Computed values

Formula & Symmetry & System & Theory & Remark & Defect formation energy [eV] \\
\hline
scandium gallium aluminum nitride Sc₂GaAl₃N₆ & P3m1 & neutral vacancy on the N sublattice (site 3 of 6), 48-atom cell, from the pure elements & r²SCAN+D3(BJ)-ATM & - & 3.62 \\
calcium yttrium tin nitride CaY₂SnN & P4/mmm & neutral Y-on-Ca antisite defect, 30-atom cell, from the pure elements & DFT-LDA & doubtful: it includes the strain energy of another functional's geometry & -0.15 \\
Cd3SSe2 & P63mc & neutral Cd vacancy (next to 4 Se), 48-atom cell, from the pure elements & SevenNet-l3i5 (machine-learned potential) & - & 2.51 \\
hafnium niobium tungsten nitride HfNb₂WN₄ & P6̄m2 & neutral N interstitial, 32-atom cell, from the pure elements & MACE-MPA-0 (machine-learned potential) & - & 1.25 \\
magnesium indium selenide MgIn₂Se₄ & Fd3̄m & neutral vacancy on the Se sublattice, 28-atom cell, from the pure elements & rev-vdW-DF2 & doubtful: it includes the strain energy of another functional's geometry & 2.09 \\
iron aluminum silicide Fe₄AlSi₃ & P4/mmm & neutral vacancy on the Fe sublattice, 32-atom cell, from the pure elements & HSE06 hybrid DFT & doubtful: it includes the strain energy of another functional's geometry & 1.40 \\
lanthanum tin antimonide La₆SnSb & P4/mmm & neutral vacancy on the Sn sublattice, 32-atom cell, from the pure elements & SevenNet-l3i5 (machine-learned potential) & - & 2.44 \\
palladium rhodium sulfide PdRh₂S₄ & I4₁/amd & neutral vacancy on the Rh sublattice, 28-atom cell, from the pure elements & HSE06 hybrid DFT & doubtful: it includes the strain energy of another functional's geometry & 3.89 \\